{"compound": "VZnMgO4", "space_group": "Imma, No. 74", "method": "PBEsol", "mean atomic volume [Å³ per atom]": 10.4}
{"compound": "Pt4Sr2Si3", "space_group": "C2, No. 5", "system": "neutral Pt-on-Si antisite (Pt_Si) (4-fold site), periodic cell with 36 atoms", "method": "AM05", "remark": "doubtful: the cells may differ in a second way, such as a distortion that only some of them made, so their differences needn't come from the stated change", "near-Fermi-level density of states (DOS, window half-width ≈ 0.4 eV) [states/eV per atom]": 0.454}
{"compound": "Al2Mg2Se3Te2", "space_group": "P-3m1, No. 164", "system": "sheet, 2L", "method": "GAM", "conduction-band effective mass [m_e]": 0.28}
{"compound": "AlHf4P", "space_group": "I422, No. 97", "method": "r2SCAN", "ΔEf [eV atom⁻¹]": -0.76}